Calculations on an Au_i center in gamma-InSe (μ_i = μ_i(pure element) for every species) with rev-vdW-DF2 with HSE06 band edges (remark: a lower state may be missing; not checked against measurements) yield a formation energy with Fermi level in mid gap of 1.29 eV and a most stable charge with Fermi level in mid gap of 1 e. With DFT-HSE06, we obtain for a Sb_S center in ordered GeSe0.75S0.25 (P-1, triclinic) (chemically ordered alloy, elemental reservoirs (Δμ_i = 0 for all species)) (remark: not checked against measurements) a formation energy with Fermi level in mid gap of 1.38 eV, a most stable charge with Fermi level in mid gap of -1 e, a formation energy with Fermi level at valence band top (charge 0) of 1.76 eV and a formation energy with Fermi level at valence band top (charge -1) of 2.11 eV. Calculations on an Er_Ta center in LiNbO3-type LiTaO3 (μ_i = μ_i(pure element) for every species) with rev-vdW-DF2 with HSE06 band edges (remark: the guest's 4f shell is frozen; not checked against measurements) yield a formation energy with Fermi level in mid gap of 1.61 eV and a most stable charge with Fermi level in mid gap of -2 e. Calculations on a P_Ga center in ordered Ga0.875Al0.125As (F-43m, cubic) (chemically ordered alloy, 4a site, 4 As neighbors, mean bond length 2.46 Å, elemental reservoirs) with rev-vdW-DF2 with HSE06 band edges (remark: not checked against measurements) yield a formation energy with Fermi level in mid gap of 2.28 eV and a most stable charge with Fermi level in mid gap of 1 e. Calculations on Bi on P's site in zinc-blende GaP (F-43m) (with the pure elements as reservoirs) with DFT-HSE06 (remark: not checked against measurements) yield a formation energy with Fermi level in mid gap of 1.93 eV, a most stable charge with Fermi level in mid gap of 0.00 e, a formation energy with Fermi level at valence band top (charge +1) of 1.78 eV and a formation energy with Fermi level at valence band top (charge 0) of 1.93 eV. Calculations on interstitial Al in α-GeTe (R3m) (with the pure elements as reservoirs) with rev-vdW-DF2 with HSE06 band edges (remark: a lower state may be missing; the guest may have taken a host atom's site; not checked against measurements) yield a formation energy with Fermi level in mid gap of 1.24 eV and a most stable charge with Fermi level in mid gap of -1 e. Calculations on Ir on Pb's site in galena (PbS) (Fm-3m) (with the pure elements as reservoirs) with r²SCAN+rVV10 with HSE06 band edges (remark: not checked against measurements) yield a formation energy with Fermi level in mid gap of 2.40 eV and a most stable charge with Fermi level in mid gap of 1 e. Calculations on a Mg_Sb center in stibnite Sb2S3 (Pnma, orthorhombic) (Wyckoff position 4c, 6-fold coordinated by S, mean distance 2.84 Å, elemental reservoirs) with DFT-HSE06 (remark: not checked against measurements) yield a formation energy with Fermi level in mid gap of -2.08 eV, a most stable charge with Fermi level in mid gap of -1 e, a formation energy with Fermi level at valence band top (charge +1) of -2.24 eV and a formation energy with Fermi level at valence band top (charge -1) of -1.16 eV. Calculations on a B_Zr center in PbZrO3 (Pbam, orthorhombic) (μ_i = μ_i(pure element) for every species) with rev-vdW-DF2 with HSE06 band edges (remark: not checked against measurements) yield a formation energy with Fermi level in mid gap of 4.83 eV and a most stable charge with Fermi level in mid gap of -1 e. With DFT-HSE06, we obtain for a Li_i center in Bi3SbTe6 (R-3m, rhombohedral) (chemically ordered alloy, elemental reservoirs (Δμ_i = 0 for all species)) (remark: a lower state may be missing; not checked against measurements) a formation energy with Fermi level in mid gap of -1.35 eV, a most stable charge with Fermi level in mid gap of 1 e and a formation energy with Fermi level at valence band top (charge +1) of -1.71 eV. With r²SCAN with HSE06 band edges, we obtain for a W_Zn center in ordered Mg0.125Zn0.875Se (F-43m, cubic) (ordered alloy, 4b site with 4 Se nearest neighbors at an average distance of 2.47 Å, chemical potentials set to those of the pure elements) (remark: not checked against measurements) a formation energy with Fermi level in mid gap of 4.03 eV and a most stable charge with Fermi level in mid gap of 2 e. Calculations on a Ta_i center in bixbyite Sc2O3 (μ_i = μ_i(pure element) for every species) with DFT-HSE06 (remark: a lower state may be missing; a hybrid suits this metal reservoir poorly; not checked against measurements) yield a formation energy with Fermi level in mid gap of 2.71 eV, a most stable charge with Fermi level in mid gap of 4 e, a formation energy with Fermi level at valence band top (charge +4) of -8.71 eV, a formation energy with Fermi level at valence band top (charge +3) of -5.39 eV, a formation energy with Fermi level at valence band top (charge +2) of -1.87 eV and a formation energy with Fermi level at valence band top (charge +1) of 2.09 eV.